Simulation summary

Q: What does DFT (PBEsol) give for a neutral In vacancy in NaInGe (space group F-43m) (24-atom cell)?
A: The density of states within about 0.4 eV of the Fermi energy is 0.275 states/eV per atom.

Q: What does DFT (PBEsol) give for Zr-site Nb in F6ScZr (space group Fm-3m) (on 1 of 4 sublattice sites)?
A: The density of states within about 0.4 eV of the Fermi energy is 0.590 states/eV per atom.

Q: What does DFT (PBEsol) give for Pt-site Cu (site 2 of 3) in AlPt4Sr2Zn3 (space group P-4m2) (Cu doping level: 5%)?
A: The density of states within about 0.4 eV of the Fermi energy is 0.354 states/eV per atom.

Task: estimate the r2SCAN+rVV10 result for V substituting for Mn in MnPtNi2N (space group P4/mmm) (1 in 8).
Answer: density of states within about 0.4 eV of the Fermi energy 0.743 states/eV per atom, spin polarization near the Fermi level -22.26 %, net spin magnetic moment per cell 1.357 Bohr magnetons and maximum spin magnetic moment on a single atom 3.269 Bohr magnetons

Q: What does OFR2 give for neutral C at an interstitial site in Ge4IrRh3 (space group Pm) (32 atoms per supercell)?
A: The density of states within about 0.4 eV of the Fermi energy is 0.295 states/eV per atom.

Q: What does DFT (PBEsol) give for Au3Cu2Sn (space group P1) (remark: doubtful: the cells may differ in a second way, such as a distortion that only some of them made, so their differences needn't come from the stated change)?
A: The density of states within about 0.4 eV of the Fermi energy is 0.322 states/eV per atom.

Q: What does vdW-DF-cx give for Cr2Mo2TaVW2 (space group P-4m2)?
A: The density of states within about 0.4 eV of the Fermi energy is 0.548 states/eV per atom.

Task: estimate the DFT (r2SCAN) result for Ge substituting for Sb (next to 6 Zr) in HfZrBiSb (space group P-3m1) (1 in 8).
Answer: density of states within about 0.4 eV of the Fermi energy 0.388 states/eV per atom

Task: estimate the DFT (r2SCAN) result for a neutral Zr vacancy in HfN5Ti2Zr2 (space group Immm) (50 atoms per supercell).
Answer: density of states within about 0.4 eV of the Fermi energy 0.361 states/eV per atom

Q: What does hybrid DFT (HSE06) give for Cd3RuZn3 (space group C2/m)?
A: The density of states within about 0.4 eV of the Fermi energy is 0.321 states/eV per atom and the mixing enthalpy with respect to Fm-3m RuZn6 and Fm-3m RuCd6 is 64.22 meV/atom.

Q: What does DFT (PBEsol) give for a neutral N vacancy (site 3 of 5) in Nb5WCN5 (space group Cm) (36-atom cell)?
A: The density of states within about 0.4 eV of the Fermi energy is 0.288 states/eV per atom.

Task: estimate the HISS result for Cu-site Ag in CuPbSe3Yb (space group Cmcm) (on 1 of 6 sublattice sites).
Answer: density of states within about 0.4 eV of the Fermi energy 0.557 states/eV per atom

Task: estimate the DFT (PBEsol) result for V2WSiGe5 (space group P1).
Answer: density of states within about 0.4 eV of the Fermi energy 0.453 states/eV per atom and mixing enthalpy with respect to C222 V2WSi6 and C222 V2WGe6 15.37 meV/atom

Q: What does optB86b-vdW give for Mg3YZn3 (space group P63/m)?
A: The density of states within about 0.4 eV of the Fermi energy is 0.421 states/eV per atom.

Task: estimate the DFT (PBEsol) result for C-site P (site 1 of 6) in C3Hf2Mo2Si (space group P3m1) (P doping level: 5.56%).
Answer: density of states within about 0.4 eV of the Fermi energy 0.389 states/eV per atom

Q: What does HSEsol give for MoNi3Pt4 (space group C2/m)?
A: The density of states within about 0.4 eV of the Fermi energy is 0.365 states/eV per atom, the spin polarization near the Fermi level is -3.66 % and the maximum spin magnetic moment on a single atom is 1.325 Bohr magnetons.

Q: What does optPBE-vdW give for neutral antisite Au on the In sublattice in Au2InZn2 (space group P4/mbm) (30 atoms per supercell)?
A: The density of states within about 0.4 eV of the Fermi energy is 0.292 states/eV per atom.

Task: estimate the DFT (PBEsol) result for a neutral Pd vacancy (12-fold site) in ZrPd5Ga (space group P4/mmm) (28-atom cell).
Answer: density of states within about 0.4 eV of the Fermi energy 0.202 states/eV per atom

Q: What does WC give for GeMo3Nb3Pb (space group R3)?
A: The density of states within about 0.4 eV of the Fermi energy is 0.487 states/eV per atom.

Task: estimate the DFT (r2SCAN) result for Ti3AuN2 (space group P63/mmc).
Answer: density of states within about 0.4 eV of the Fermi energy 0.543 states/eV per atom

Task: estimate the MS0 result for CNO2Y4 (space group I4/mmm).
Answer: density of states within about 0.4 eV of the Fermi energy 0.191 states/eV per atom

Q: What does DFT (r2SCAN) give for In-site Cd in Bi2Te3-type In2Te3 (on 1 of 14 sublattice sites)?
A: The density of states within about 0.4 eV of the Fermi energy is 0.325 states/eV per atom.

Task: estimate the DFT (r2SCAN) result for AuBa3Pd2Sr (space group R3m).
Answer: density of states within about 0.4 eV of the Fermi energy 0.584 states/eV per atom and mixing enthalpy with respect to R-3m Sr4Pd2Au and R-3m Ba4Pd2Au 12.38 meV/atom

Task: estimate the DFT (PBEsol) result for neutral antisite Rh on the Sb sublattice (site 2 of 3) in AgRh3Sb4Sr2 (space group P-4m2) (30 atoms per supercell).
Answer: density of states within about 0.4 eV of the Fermi energy 0.640 states/eV per atom